crystal & space group & case & theory & remark & lowest optical phonon at the zone centre (negative if imaginary) [cm⁻¹] \\
\hline
SnZnCdO4 & #51 & - & PBE & - & 46.63 \\
gallium selenide (GaSe) & - & nanosheet, biaxial strain ε∥ = +1.6% & PET-MAD-S 1.6 (machine-learned potential) & - & 53.08 \\
ZnMgO2 & #166 & (0001)-plane biaxial strain: +2.4%, cell clamped out of plane & PBE+D3 & doubtful & 151.9 \\
CSi3 & #115 & at 3 GPa & GFN1-xTB (tight binding) & - & 175.5 \\
CdCaF4 & #123 & (100)-plane biaxial strain: +1.6%, cell clamped out of plane & LDA & doubtful & 127.8 \\
molybdenum disulfide (MoS2) & - & nanosheet & PBEsol & - & 284.9 \\
lead(II) oxide (PbO) & #31 & +0.8% biaxial strain parallel to (010) & LDA & doubtful & 50.44 \\
GaBP2 & R3m & +1% uniaxial strain along [0001] & MACE-MPA-0 (machine-learned potential) & - & 119.3 \\